Calculated properties

Compound	System	Theory	Remark	Result
the reaction SiF* → F* + Si* on W(110)	-	RPBE//rev-vdW-DF2	-	barrier height from the adsorbed reactant to the transition state 1.13 eV
interstitial F at the Σ3 (111)[1-10] symmetric tilt grain boundary in CsCl-type RuAl	1.62 solute atoms per nm²	RPBE	not checked against measurements	segregation energy relative to the equivalent site in bulk RuAl (negative if bound), most stable site -2.44 eV